First-principles data

formula & symmetry & functional & result \\
\hline
SiGe & P3̄m1 & GFN1-xTB (tight binding) & lowest zone-centre optic mode frequency (negative when imaginary) 67.40 cm^-1 \\
Pd3Au3Sn2 & R3m & PET-OMat-S (machine-learned potential) & lowest zone-centre optic mode frequency (negative when imaginary) 33.01 cm^-1 \\
TaNbN₂ & Imm2 & r²SCAN & compression modulus 344 GPa \\
Ge₅C₃ & P4̄3m & GGA-PBEsol & lowest zone-centre optic mode frequency (negative when imaginary) 135.4 cm^-1 \\